monoclinic hafnia (P21/c), interstitial Ta atom (Ta_i), M_tot = 1 μ_B at q = +4, M_tot = 0 μ_B at q = +3
functional: DD-r2SCAN
remark: the spin is unsure; an unsure charge correction; such values missed their lab check
lattice relaxation energy in charge state +4, starting from the relaxed structure of charge state +3: 0.81 eV
Huang-Rhys parameter for charge state +4, from the relaxed geometry of charge state +3: 18
effective vibrational energy ħΩ of the charge +4 state along the +4/+3 configuration coordinate: 37 meV
lattice relaxation energy in charge state +3, starting from the relaxed structure of charge state +4: 0.79 eV
Huang-Rhys parameter for charge state +3, from the relaxed geometry of charge state +4: 18
effective vibrational energy ħΩ of the charge +3 state along the +4/+3 configuration coordinate: 35 meV

β-silicon nitride (P63/m), Pd-on-Si substitution (PdSi), M_tot = 1 μ_B at q = +1, M_tot = 2 μ_B at q = 0
functional: hybrid DFT (HSE06)
remark: the spin is unsure; such values missed their lab check
lattice relaxation energy in charge state +1, starting from the relaxed structure of charge state 0: 0.57 eV
Huang-Rhys parameter for charge state +1, from the relaxed geometry of charge state 0: 13
effective vibrational energy ħΩ of the charge +1 state along the +1/0 configuration coordinate: 33 meV
lattice relaxation energy in charge state 0, starting from the relaxed structure of charge state +1: 0.63 eV
Huang-Rhys parameter for charge state 0, from the relaxed geometry of charge state +1: 13
effective vibrational energy ħΩ of the charge 0 state along the +1/0 configuration coordinate: 36 meV

4H-silicon carbide, interstitial O atom (O_i), total spin moment of 1 μB in the -1 charge state and 0 μB in the -2 charge state, with a metastable structure in the -1 charge state
functional: HISS
remark: one charge is never the lowest (negative U); such values missed their lab check
lattice relaxation energy in charge state -1, starting from the relaxed structure of charge state -2: 0.73 eV
Huang-Rhys parameter for charge state -1, from the relaxed geometry of charge state -2: 21
effective vibrational energy ħΩ of the charge -1 state along the -1/-2 configuration coordinate: 32 meV
lattice relaxation energy in charge state -2, starting from the relaxed structure of charge state -1: 1.92 eV
Huang-Rhys parameter for charge state -2, from the relaxed geometry of charge state -1: 29
effective vibrational energy ħΩ of the charge -2 state along the -1/-2 configuration coordinate: 65 meV

diamond cubic Si (Fd-3m), Sn on Si's site next to interstitial H, net spin 1 μB at charge 0 and 0 μB at charge -1
functional: HISS
remark: one charge is never the lowest (negative U); such values missed their lab check
lattice relaxation energy in charge state 0, starting from the relaxed structure of charge state -1: 0.12 eV
Huang-Rhys parameter for charge state 0, from the relaxed geometry of charge state -1: 6.5
effective vibrational energy ħΩ of the charge 0 state along the 0/-1 configuration coordinate: 19 meV
lattice relaxation energy in charge state -1, starting from the relaxed structure of charge state 0: 0.14 eV
Huang-Rhys parameter for charge state -1, from the relaxed geometry of charge state 0: 6.8
effective vibrational energy ħΩ of the charge -1 state along the 0/-1 configuration coordinate: 20 meV

α-aluminum oxide (R-3c), interstitial Co atom (Co_i), total spin moment of 2 μB in the +3 charge state and 3 μB in the +2 charge state, with a metastable structure in the +3 charge state
functional: HISS
remark: a lower electronic state was found; such values missed their lab check
lattice relaxation energy in charge state +3, starting from the relaxed structure of charge state +2: 1.46 eV
Huang-Rhys parameter for charge state +3, from the relaxed geometry of charge state +2: 18
effective vibrational energy ħΩ of the charge +3 state along the +3/+2 configuration coordinate: 75 meV
lattice relaxation energy in charge state +2, starting from the relaxed structure of charge state +3: 1.61 eV
Huang-Rhys parameter for charge state +2, from the relaxed geometry of charge state +3: 20
effective vibrational energy ħΩ of the charge +2 state along the +3/+2 configuration coordinate: 76 meV

wurtzite aluminum nitride (P63mc), Ru-on-Al substitution (RuAl), M_tot = 1 μ_B at q = 0, M_tot = 2 μ_B at q = -1
functional: HISS
remark: the spin is unsure; such values missed their lab check
lattice relaxation energy in charge state 0, starting from the relaxed structure of charge state -1: 0.79 eV
Huang-Rhys parameter for charge state 0, from the relaxed geometry of charge state -1: 10
effective vibrational energy ħΩ of the charge 0 state along the 0/-1 configuration coordinate: 70 meV
lattice relaxation energy in charge state -1, starting from the relaxed structure of charge state 0: 0.81 eV
Huang-Rhys parameter for charge state -1, from the relaxed geometry of charge state 0: 11
effective vibrational energy ħΩ of the charge -1 state along the 0/-1 configuration coordinate: 67 meV

InGaZnO4 (P2/m), Sb on Ga's site, with its cations ordered, net spin 0 μB at charge +2 and 1 μB at charge +1
functional: HISS
remark: one charge is never the lowest (negative U); such values missed their lab check
lattice relaxation energy in charge state +2, starting from the relaxed structure of charge state +1: 1.62 eV
Huang-Rhys parameter for charge state +2, from the relaxed geometry of charge state +1: 48
effective vibrational energy ħΩ of the charge +2 state along the +2/+1 configuration coordinate: 30 meV
effective vibrational energy ħΩ of the charge +1 state along the +2/+1 configuration coordinate: 27 meV
free-to-bound emission linewidth at 0 K (hole capture in charge state +1): 0.57 eV

zincblende SiGe, N-on-Si substitution (NSi), ordered compound, not a random alloy, M_tot(q = +1) = 0 μB, M_tot(q = 0) = 1 μB
functional: DFT (r2SCAN)
remark: such values missed their lab check
lattice relaxation energy in charge state +1, starting from the relaxed structure of charge state 0: 0.04 eV
Huang-Rhys parameter for charge state +1, from the relaxed geometry of charge state 0: 1.4
effective vibrational energy ħΩ of the charge +1 state along the +1/0 configuration coordinate: 27 meV
lattice relaxation energy in charge state 0, starting from the relaxed structure of charge state +1: 0.04 eV
Huang-Rhys parameter for charge state 0, from the relaxed geometry of charge state +1: 1.4
effective vibrational energy ħΩ of the charge 0 state along the +1/0 configuration coordinate: 27 meV